Computed values

Compound	Space group	Method	Average Bader charge of Ag [e]	Average Bader charge of Ca [e]	Average Bader charge of C [e]	Average Bader charge of O [e]
CaAgC2O6	#15	r2SCAN	1.07	1.67	2.38	-1.25